HSE06 with r2SCAN's spin-orbit shift predicts that monolayer MoTe$_{2}$ stacked on monolayer In2Se3-up (remark: unreliable, as it has next to no gap) has a calculated band gap of In$_{2}$Se$_{3}$-up of 1.50 eV and a calculated band gap of MoTe$_{2}$ of 1.37 eV.
HSE06 with r2SCAN's spin-orbit shift predicts that MgI2 on MoTe2 has a calculated band gap of MoTe$_{2}$ of 1.37 eV and a calculated band gap of MgI$_{2}$ of 4.25 eV.
HSE06 with r2SCAN's spin-orbit shift predicts that BN on ZrNI has a calculated band gap of ZrNI of 1.17 eV and a calculated band gap of BN of 5.65 eV.
HSE06 with r2SCAN's spin-orbit shift predicts that LaOI on SiH has a calculated band gap of SiH of 2.91 eV and a calculated band gap of LaOI of 4.50 eV.
HSE06 with r2SCAN's spin-orbit shift predicts that monolayer CaI$_{2}$ stacked on monolayer WTeS has a calculated band gap of WTeS of 1.65 eV and a calculated band gap of CaI$_{2}$ of 4.65 eV.
HSE06 with r2SCAN's spin-orbit shift gives GeS on GaS a calculated band gap of GaS of 3.30 eV and a calculated band gap of GeS of 2.38 eV.
HSE06 with r2SCAN's spin-orbit shift gives monolayer WS$_{2}$ stacked on monolayer PtSeS a calculated band gap of PtSeS of 2.11 eV and a calculated band gap of WS$_{2}$ of 2.04 eV.
HSE06 with r2SCAN's spin-orbit shift gives monolayer SrFI stacked on monolayer In2Se3-oct a calculated band gap of In$_{2}$Se$_{3}$-oct of 1.50 eV and a calculated band gap of SrFI of 5.42 eV.
HSE06 with r2SCAN's spin-orbit shift predicts that monolayer WSeS stacked on monolayer MoSeTe has a calculated band gap of MoSeTe of 1.59 eV and a calculated band gap of WSeS of 1.90 eV.
HSE06 with r2SCAN's spin-orbit shift predicts that monolayer Mo$_{x}$W$_{1-x}$S$_{2}$ (x = 0.75) stacked on monolayer PtS$_{2}$ has a calculated band gap of PtS$_{2}$ of 2.62 eV and a calculated band gap of Mo$_{0.75}$W$_{0.25}$S$_{2}$ of 2.06 eV.
HSE06 with r2SCAN's spin-orbit shift gives monolayer PtTeS stacked on monolayer WSTe (remark: unreliable, as it has next to no gap) a calculated band gap of WSTe of 1.65 eV and a calculated band gap of PtTeS of 1.23 eV.
HSE06 with r2SCAN's spin-orbit shift predicts that monolayer YOBr stacked on monolayer PtTe$_{2}$ has a calculated band gap of PtTe$_{2}$ of 0.646 eV and a calculated band gap of YOBr of 5.89 eV.
HSE06 with r2SCAN's spin-orbit shift predicts that monolayer BiITe stacked on monolayer InSe has a calculated band gap of InSe of 2.39 eV and a calculated band gap of BiITe of 1.17 eV.
HSE06 with r2SCAN's spin-orbit shift predicts that monolayer Bi$_{2}$Te$_{3}$ stacked on monolayer ZrNCl has a calculated band gap of ZrNCl of 2.88 eV.
HSE06 with r2SCAN's spin-orbit shift gives SnS on WSi2N4 a calculated band gap of WSi$_{2}$N$_{4}$ of 2.73 eV and a calculated band gap of SnS of 2.13 eV.
HSE06 with r2SCAN's spin-orbit shift predicts that monolayer BN stacked on monolayer HfS$_{2}$ has a calculated band gap of HfS$_{2}$ of 2.01 eV and a calculated band gap of BN of 5.65 eV.
HSE06 with r2SCAN's spin-orbit shift gives monolayer YOI stacked on monolayer BiTeI a calculated band gap of BiTeI of 1.17 eV and a calculated band gap of YOI of 4.44 eV.
HSE06 with r2SCAN's spin-orbit shift gives monolayer SnS$_{2}$ stacked on monolayer Mo$_{x}$W$_{1-x}$Se$_{2}$ (x = 0.5) a calculated band gap of Mo$_{0.5}$W$_{0.5}$Se$_{2}$ of 1.76 eV and a calculated band gap of SnS$_{2}$ of 2.46 eV.
HSE06 with r2SCAN's spin-orbit shift gives monolayer PtO$_{2}$ stacked on monolayer HfS$_{3}$ a calculated band gap of HfS$_{3}$ of 1.94 eV and a calculated band gap of PtO$_{2}$ of 3.43 eV.
HSE06 with r2SCAN's spin-orbit shift gives monolayer ZrNI stacked on monolayer SnSe$_{2}$ a calculated band gap of SnSe$_{2}$ of 1.45 eV and a calculated band gap of ZrNI of 1.17 eV.
HSE06 with r2SCAN's spin-orbit shift gives monolayer HfS$_{2}$ stacked on monolayer PtSTe (remark: unreliable, as it has next to no gap) a calculated band gap of PtSTe of 1.23 eV and a calculated band gap of HfS$_{2}$ of 2.01 eV.
HSE06 with r2SCAN's spin-orbit shift predicts that HfS2 on Mo0.5W0.5Se2 has a calculated band gap of Mo$_{0.5}$W$_{0.5}$Se$_{2}$ of 1.76 eV and a calculated band gap of HfS$_{2}$ of 2.01 eV.
HSE06 with r2SCAN's spin-orbit shift predicts that monolayer PdSe$_{2}$ stacked on monolayer WTeS has a calculated band gap of WTeS of 1.65 eV and a calculated band gap of PdSe$_{2}$ of 2.25 eV.
HSE06 with r2SCAN's spin-orbit shift gives monolayer MgBr$_{2}$ stacked on monolayer PtSeS a calculated band gap of PtSeS of 2.11 eV and a calculated band gap of MgBr$_{2}$ of 5.90 eV.